Computed values

HSE06 predicts that N on O's site in amorphous In-Ga oxide (In:Ga = 1:5) (at an O site originally bonded to Ga at 1.87 Å, Ga at 1.94 Å, In at 2.16 Å) (remark: a learned potential made the glass; not checked against measurements, and a related check on crystals missed; a single hole may be bound too weakly; one site in one model; includes a lasting rearrangement of the glass) has a (+/0) thermodynamic transition level below the conduction band edge of 1.24 eV and a (+/0) thermodynamic transition level above the valence band edge of 1.89 eV.

rev-vdW-DF2 predicts that MoCl5 adsorbed on Mo(110) (remark: some starts fell apart, so it may be short-lived) has a shortest adsorbate-surface Mo-Mo bond length of 2.60 Å, a minimum adsorbate–surface Cl–Mo distance of 2.58 Å and a r_max(Mo–Cl), adsorbate-internal bonds of 2.52 Å.

transition-state theory on r²SCAN+rVV10 gives tricarbonyl(trimethylenemethane)ruthenium adsorbed on a full inhibitor layer of CF3COOH (bound by CF3COOH → C2O2F3* + ½ H2; 6.3 per nm²), less one molecule per cell, on clean Ru(0001) (lateral cell area 1.57 nm², under 10 Pa of gas) (remark: not checked against measurements; with estimated vibrations) a log10 of the equilibrium fractional coverage by the intact molecule at 250 °C, ignoring reactions of -11.1.

r²SCAN-D4//ωB97X-D3(BJ) predicts that the gas-phase dissociative electron attachment e⁻ + AlH(SMe) → Al(SMe) + H⁻ (remark: not checked against measurements) has a thermochemical threshold at 0 K of 1.36 eV.

r²SCAN on PBEsol geometries gives randomly distributed Si_Ir substitutional defects in cubic Ir (Fm-3m) (concentration of 12.0 per 100 host sites) a Fermi-level DOS per atom of 0.77 states/(eV atom).

B2GP-PLYP-D3(BJ)//ωB97X-D3(BJ) predicts that the gas-phase ion-pair dissociation e⁻ + HfOBr → HfBr⁺ + O⁻ + e⁻ (remark: not checked against measurements) has a thermochemical threshold at 0 K of 13.24 eV.

r²SCAN+rVV10 gives the reaction O-[C3H9Si]* + MoCl5 → O-MoCl4* + [C3H9Si]Cl at a full inhibitor layer of (dimethylamino)trimethylsilane (bound by SiMe3(NMe2) + H* → SiC3H9* + C2H7N; 2.8 per nm²) on Cu2O(100) slab with 5.6 bridge-bonded OH per nm² (native Cu oxide model) (supercell area of 1.43 nm²) (remark: an unconfirmed saddle) a transition-state Bader charge of the reacting O atom of -1.23 e, a transition-state Bader charge of the reacting Si atom of 2.91 e, a transition-state Bader charge of the reacting Mo atom of 1.91 e and a transition-state Bader charge of the reacting Cl atom of -0.65 e.

PBEsol on HSE06 geometries predicts that a Mg_Zr center in baddeleyite (ZrO2) (charge -1, spin 1/2, about C1 symmetry, nucleus: O with 2 Zr at 1.97 to 2.09 Å and 1 Mg at 2.02 Å, 2.81 Å from the atom with the most spin) (remark: this charge is never the stable one) has an isotropic ¹⁷O hyperfine constant A_iso of -3.64 MHz, an anisotropic part b of the ¹⁷O hyperfine interaction (A∥ = a_iso + 2b) of -6.78 MHz, an oxygen-17 quadrupole coupling constant (QCC) of 1.06 MHz and an atomic spin population (Voronoi partitioning) of 0.043 electrons.

binary-encounter-Bethe (BEB) theory on Hartree-Fock orbitals with an ωB97M-V threshold predicts that gaseous AlMe2(dmp) (name: (3-dimethylaminopropyl)dimethylaluminium) (remark: not checked against measurements) has a rate coefficient for ionization by electron impact (Maxwell–Boltzmann distribution, k_BT_e = 2 eV) of 6.5e-16 m³/s, a rate coefficient for ionization by electron impact (Maxwell–Boltzmann distribution, k_BT_e = 3 eV) of 4.9e-15 m³/s, a rate coefficient for ionization by electron impact (Maxwell–Boltzmann distribution, k_BT_e = 5 eV) of 3.1e-14 m³/s and a rate coefficient for ionization by electron impact (Maxwell–Boltzmann distribution, k_BT_e = 10 eV) of 1.6e-13 m³/s.

transition-state theory on optB88-vdW//r²SCAN+rVV10 (no better than guessing on published processes) predicts that the initial uptake of dicarbonyl(methylcyclopentadienyl)(nitrosyl)molybdenum after the inhibitor aniline (100 Pa; a layer with a one-molecule gap in each cell wherever it stays) on pristine W(110) compared with an amorphous Si3N4 surface carrying 4.3 NH2 and 4.3 NH groups per nm² (P_prec = 10 Pa) (remark: r2SCAN+rVV10 missed its lab check on sticking probabilities; first steps on ideal surfaces, not a film's selectivity; one patch of a glass that a learned potential made; the slab has a lower form; this approach missed its lab check on selectivity; uptake on W(110) may be too high) has a log10 of the ratio of the uptake rate on W(110) to that on Si3N4 at 150 °C of 9.8, a log10 of the ratio of the uptake rate on W(110) to that on Si3N4 at 250 °C of 9.0 and a log10 of the ratio of the uptake rate on W(110) to that on Si3N4 at 350 °C of 8.4.

transition-state theory on HSE06-D3(BJ)//r²SCAN+rVV10 predicts that the reaction [C6H14Si]H* + RuO4 → [C6H14Si]ORuO2(OH)* at a full inhibitor layer of butyl(dimethylamino)dimethylsilane (bound by SiMe2(nBu)(NMe2) + H* → SiC6H15* + C2H7N; 2.1 per nm²), less one molecule per cell, on OH-terminated amorphous SiO2 (4.1 OH nm⁻²) (lateral cell area 1.45 nm², under 10 Pa of gas) (remark: not checked against measurements; one patch of a glass that a learned potential made; the slab has a lower form; with estimated vibrations) has an Arrhenius activation energy at 250 °C, relative to the adsorbed state of 1.02 eV, a log10 of the forward rate constant from the adsorbed state (s⁻¹) at 250 °C of 2.2, a log10 of the back-reaction rate constant in s⁻¹ at 250 °C of -8.7 and a log10 of the reactive sticking coefficient at 250 °C of -8.7.

r²SCAN+rVV10 gives CF2 on OH/H-terminated Ge(100)-(2×1), one of each per dimer, with the OH groups all on one side of the dimer row (coverage 0.78 per nm², reacted: CHOF2 (with OH from the surface, on Ge)) (remark: not checked against measurements; other products may be lower) a reactive adsorption energy from the gas (negative if exothermic) of -2.67 eV.

r²SCAN gives Sn_Ga with added H near the a-SiO2/a-InGaZnO4 interface (0.2 angstroms inside the InGaZnO4 (amorphous) from interface 1) (remark: one site in one model; not checked against measurements) a binding energy relative to interstitial H 6.0 Å into amorphous InGaZnO4, bound positive, Fermi level at the amorphous InGaZnO4 valence band edge of -0.26 eV, an Eb(H) referenced to H interstitial 6.0 Å inside a-InGaZnO4, bound > 0, EF = midgap of a-InGaZnO4 of -0.26 eV and a hydrogen binding energy with respect to interstitial H 6.0 Å into amorphous InGaZnO4 (positive = bound), Fermi level at the conduction-band minimum of amorphous InGaZnO4 of -0.26 eV.

r²SCAN+rVV10 predicts that the reaction PH3(g) → PH2* + H* (dissociative adsorption) at the two atoms of one dimer (bare Si and bare Si) on clean Si(001)-2×1, strained by −3.0% in its plane (2.22 nm² cell) (remark: this method missed its lab check on barriers) has an activation energy from the adsorbed state of 0.78 eV, an ETS − E(separated reactants) of -0.52 eV and a reverse barrier height Eb,rev of 1.79 eV.

r²SCAN on r²SCAN+rVV10 geometries predicts that a T-phase (P42/nmc) HfO2 (110) film with 6 layers of metal ions and vacuum on both sides (2 O removed from each face of the 26 Å² slab cell with 2 F added for each one, indexed using cell edges of 3.6, 3.6 and 5.2 Å) (remark: not checked against measurements) has an energy of the parent bulk crystal relative to the bulk monoclinic (P21/c) phase of 147.5 meV per cation.

r²SCAN predicts that a Ga atom (bonded to 4 O at 1.85 to 1.87 Å) in melt-quenched amorphous InGaZnO4 (quench rate 3 K/ps) (pristine structure from quench run 8) (remark: such values missed their lab check; a learned potential made the glass) has a quadrupole interaction constant C_Q of the ⁷¹Ga nucleus of 9.7 MHz and a quadrupolar asymmetry parameter ηQ of 0.66.

harmonic transition-state theory on optB88-vdW//rev-vdW-DF2 predicts that the surface reaction MoO2(NH2)Br(ads) + H(ads) → MoO2(NH2)(ads) + HBr(ads) on Mo/N-terminated β-Mo2N(001) (remark: the same calculation in rev-vdW-DF2 missed its lab check on barriers; the program warned about an electronic state; probably too high; no saddle, and the path may rise further) has a log10 of the forward reaction rate per site in s⁻¹ at unit coverages and 200 °C of -11.5, a log10 of the forward reaction rate per site in s⁻¹ at unit coverages and 300 °C of -6.9 and a log10 of the forward reaction rate per site in s⁻¹ at unit coverages and 400 °C of -3.7.

r²SCAN+rVV10 predicts that CH3/monolayer MoS2, freestanding (non-dissociative adsorption, θ = 0.72 nm⁻²) (remark: the gap nearly closes, so it's sensitive to the cell and method) has an energy cost of deforming the surface to its adsorbed geometry of 0.38 eV, a molecular deformation energy on adsorption of 0.24 eV, an interaction energy between the deformed adsorbate and the deformed surface of -0.85 eV, an adsorption energy contribution from nonlocal vdW correlation of -0.16 eV, a change in zero-point vibrational energy on adsorption of 0.20 eV and a highest harmonic wavenumber of the adsorbate of 3151 cm^-1.

scalar-relativistic r²SCAN predicts that a free pair of neutral magnesium and niobium atoms (lowest-energy electronic state found) has a HOMO eigenvalue at an interatomic distance of 0.5 Å of -4.27 eV, a HOMO eigenvalue at an interatomic distance of 0.6 Å of -3.79 eV, a HOMO eigenvalue at an interatomic distance of 0.7 Å of -3.59 eV, a HOMO eigenvalue at an interatomic distance of 0.8 Å of -3.35 eV, a HOMO eigenvalue at an interatomic distance of 0.9 Å of -3.14 eV and a HOMO eigenvalue at an interatomic distance of 1 Å of -3.68 eV.

PBEsol + Boltzmann transport gives Si-terminated C40 TaSi2(10-11) with a flat, clean surface (cut with its top layer 0.67 Å above the next (Si) layer, primitive surface cell) (remark: the same calculation in r2SCAN missed its lab check on pure metals; a lower electronic state was found but not used) a fraction of drift momentum lost in surface scattering, 1 - p (0 if specular) of 0.500, a resistivity size-effect coefficient per surface, Δρ × t, thick-film limit, average over current directions of 19.81 μΩ cm nm, a (ρ_film − ρ0)·t/2 for a thick film with two identical surfaces, j ∥ [1-210] of 15.04 μΩ cm nm, a (ρ_film − ρ0)·t/2 for a thick film with two identical surfaces, j ∥ [10-1-2] of 24.56 μΩ cm nm, a non-specularity 1 − p of electron scattering, unrelaxed geometry (0 if specular) of 0.532 and a thickness-normalized surface resistivity contribution, Δρ·t per surface, thick film, hypothetical perfectly diffuse surface of 39.60 μΩ cm nm.

r²SCAN+rVV10 predicts that a T-phase (P42/nmc) Hf0.5Zr0.5O2 (112) film with 8 layers of metal ions and vacuum on both sides (clean film at a biaxial strain of +1.5%, Hf planes alternating with Zr planes, indexed to a 3.6 × 3.6 × 5.2 Å bulk cell) (remark: not checked against measurements; it may have no barrier to the lower form; only metastable) has a specific surface energy (mean of both faces, relative to the equally strained crystal) of 1.99 J/m², a total energy minus that of the strain-free bulk P21/c structure of 694.4 meV per cation, an E − E_min (E_min: lowest energy found for this film) of 85 meV per cation and a vacuum-level difference ΔE_vac between the two sides (absolute value) of 0.00 eV.

r²SCAN predicts that tetragonal (P42/nmc) ZrO2 with Al on 6.25% of the cation sites and compensating vacancies on 1.56% of the O sites (clamped to the polar phase's (001) plane at 0% biaxial strain, in its own lowest orientation, one quasi-random Zr30Al2O63 cell) (remark: the same calculation in r2SCAN+rVV10 missed its lab check; the tetragonal cell is distorted, and is tetragonal only on average) has an average low-frequency dielectric constant at constant strain of 39.8, a zero-frequency out-of-plane permittivity, strain-clamped, with in-plane fourfold axis of 49.5, a lowest eigenvalue of the clamped static dielectric tensor of 19.0, a middle eigenvalue of the static dielectric tensor at fixed strain of 44.5 and a largest eigenvalue of the static dielectric tensor at fixed strain of 55.9.

RPBE gives diffusion of the Si vacancy along the coincidence interface of B20 CoSi(001) with TiN(001) (coincidence-site match of 4:9 surface cells, θ = 0°, TiN strain -2.4%, -2.4%) (remark: the same calculation in r2SCAN missed its lab check; an idealized interface; not relaxed in its magnetic state; the interface was relaxed in a higher electronic state) a migration barrier along [100] of 1.39 eV, a migration barrier along [010] of 1.32 eV, a minimum migration barrier over directions, relative to the bulk value of 0.40 eV and a migration barrier in the easiest direction minus the bulk's, plus the segregation energy of -0.67 eV.

rev-vdW-DF2 with HSE06 band edges gives a Mg_i center in tetragonal Al2SbAs (P-4m2) (atomically ordered alloy, each species in equilibrium with its pure elemental phase) (remark: a lower state may be missing; not checked against measurements) a defect formation energy with EF halfway between the VBM and CBM of 0.79 eV and a defect charge state q (EF at midgap) of 2 e.

RPBE gives cubic HfN (Fm-3m) (shear plane (001), shear direction [110], remaining stresses zero) (remark: the same calculation in r2SCAN missed its lab check) an ideal shear strength τ_max (first peak of true stress vs. strain) of 26.7 GPa.

PBE0-D3(BJ)/SMD//B3LYP-D4 gives the aqueous reaction of the OH⁻ ion with SiF3-OB(OH)2 (a model cluster for borosilicate glass) that breaks the Si–O bond (3 extra explicit H2O, [etchant] = 1 M, associative pathway) (remark: this method missed its lab check) an overall free-energy barrier ΔG‡ (25 °C, largest climb from the reactants or any earlier minimum) of 60.8 kJ mol⁻¹ and a log10 k (Eyring, per bond, k in s⁻¹, 25 °C, 1 M etchant) of 2.1.

LAK gives an O vacancy in a sandwich of amorphous HfO2 between TiN(001) electrodes (distance to the outermost electrode plane 7.0 Å, interface 1, in am-HfO2, coordination 3 Hf, sheet density 8.6×10¹³ cm⁻²) (remark: one site in one model; includes a wider rearrangement of the stack; not checked against measurements) a formation energy at the metal gate Fermi level, chemical potential from O2 molecules of 6.69 eV, a scavenging energy for moving this site's O to an interstitial site inside the electrode (negative = favourable) of 8.59 eV, a reaction energy for O scavenging from this site by an existing N vacancy in the electrode (negative = exothermic) of 2.17 eV and an interface segregation energy of O from this site, nearer interface (negative if favourable) of 2.44 eV.

PBE0-D3(BJ)/SMD//B3LYP-D4 with 12 explicit outer waters gives [As(H2PO4)(OH)2] = [As(HPO4)(OH)2]⁻ + H⁺ in aqueous solution (ligand, in any protonation state: phosphate) (remark: the same calculation in ωB97M-V/SMD missed its lab check; the method's mean absolute error on like measurements is 2.2 log units) a pKa value at 25 °C of -0.1.

r²SCAN+rVV10 predicts that one Au atom on free-standing graphene with a single C vacancy whose 3 rim atoms are replaced by N (where it lands) (remark: this method missed its lab check) has an out-of-plane distance from the center plane of the sheet of 1.83 Å.

PBEsol on rescaled r²SCAN geometries predicts that a free-standing (100) nanofilm (thickness 0.18 nm) of cubic Cu (Fm-3m) (1-atomic-layer slab, [001] transport direction, 300 K) (remark: not checked against measurements) has a ballistic conductance per unit width for a Fermi level shift of -0.2 eV of 3.18 G₀/nm, a ballistic conductance per unit width for a Fermi level shift of -0.1 eV of 3.14 G₀/nm, a ballistic conductance per unit width for a Fermi level shift of +0.1 eV of 3.23 G₀/nm and a ballistic conductance per unit width for a Fermi level shift of +0.2 eV of 3.28 G₀/nm.

r²SCAN-D4/SMD//B3LYP-D4 predicts that P–O bond cleavage in PO(OH)2-OPO(OH)2 (a cluster model of phosphosilicate glass) by OH⁻ in aqueous solution (3 added explicit waters, c(etchant) = 1 mol/L, direct no-adduct path instead of the lowest path located) (remark: this method missed its lab check) has an overall free-energy barrier ΔG‡ (25 °C, largest climb from the reactants or any earlier minimum) of 112.7 kJ mol⁻¹.

B2GP-PLYP-D3(BJ)//ωB97X-D3(BJ) gives the gas-phase EI fragmentation pathway MoOCl(NH2) + e⁻ → MoCl(NH2) + O⁺ + 2e⁻ (remark: not checked against measurements; a ground state's spin is unsure) a thermochemical threshold at 0 K of 20.37 eV.